{"compound": "hexagonal Sr-Au compound SrAu₅", "space_group": "P6/mmm, No. 191", "method": "hybrid DFT (HSE06)", "lowest zone-center optical phonon frequency (negative if imaginary) [1/cm]": 41.89}
{"compound": "monoclinic Bi₂Sr₂O₂S₃", "space_group": "C2/m, No. 12", "method": "DFT (PBEsol)", "lowest zone-center optical phonon frequency (negative if imaginary) [1/cm]": 54.68, "direction-averaged optical dielectric constant": 8.153, "polarization-averaged long-wavelength refractive index": 2.855}
{"compound": "tetragonal KRb₂TeH", "space_group": "P4/mmm, No. 123", "method": "SG4", "lowest zone-center optical phonon frequency (negative if imaginary) [1/cm]": 42.43, "direction-averaged optical dielectric constant": 4.046, "polarization-averaged long-wavelength refractive index": 2.011, "birefringence (n_e − n_o)": -0.014}
{"compound": "rhombohedral Mg₂Hg₂ZnS₅ (magnesium mercury zinc sulfide)", "space_group": "R3m, No. 160", "system": "-1.5% biaxial strain in the (11-20) plane", "method": "hybrid DFT (HSE06)", "lowest zone-center optical phonon frequency (negative if imaginary) [1/cm]": 22.93}